Ge2Si2C (space group Imm2), (1 0 0) surface plane, 7.1 Å slab / r2SCAN+rVV10 (remark: doubtful: the cells may differ in a second way, such as a distortion that only some of them made, so their differences needn't come from the stated change) / work function 4.5 eV
Sr2Zr3O8 (space group C2/m), (1 1 0) surface plane, 11.2 Å slab / DFT (r2SCAN) / surface energy 1.1 J/m2
Sr3Bi2S4Te2 (space group R-3m), neutral S vacancy (next to 6 Sr), 33-atom cell / HSE06+D3(BJ) / theoretical widest gap near the Fermi level 1.116 eV / theoretical gap between filled and empty levels 0.170 eV
magnesium heptaboride (space group C2/m), Sr substitutional on Mg (2-fold site), 1 out of 8 / hybrid DFT (HSE06) / substitution energy -0.9 eV